Calculated properties

According to WC, the Pd₃Zn₂Al₂(0001) surface (space group R3̄m, #166) (thickness t = 13.6 Å) (remark: doubtful: it includes the strain energy of another functional's geometry) has a surface energy of 1.4 J/m².
At the r2SCAN meta-GGA level, the TaIr(001) surface (space group I4₁/amd, #141) (thickness t = 10.4 Å) shows a surface energy of 2.9 J/m².
According to r2SCAN meta-GGA, the AgAlO₂(100) surface (space group Pna2₁, #33) (thickness t = 8.0 Å) has a surface energy of 1.3 J/m².
At the r²SCAN+rVV10 level, the NiCuAl₂(110) surface (space group Fm3̄m, #225) (thickness t = 10.3 Å) shows a surface energy of 1.7 J/m².
According to HSE12s, the Au₂Cu₃InSn₆(112̄0) surface (space group R3̄, #148) (thickness t = 11.2 Å) (remark: doubtful: it includes the strain energy of another functional's geometry) has a surface energy of 0.6 J/m².
At the SevenNet-l3i5 (machine-learned potential) level, the Ga₃Al₂PSb₄(112̄0) surface (space group R3m, #160) (thickness t = 8.5 Å) shows a surface energy of 0.4 J/m².
According to vdW-DF2, the Mg₆Ir₂Rh(101̄0) surface (space group P3̄m1, #164) (thickness t = 7.8 Å) (remark: doubtful: it includes the strain energy of another functional's geometry) has a surface energy of 1.3 J/m².
At the PBEsol+SOC level, the SmCuO₂(112̄0) surface (space group R3̄m, #166) (thickness t = 3.6 Å) shows a surface energy of 0.8 J/m².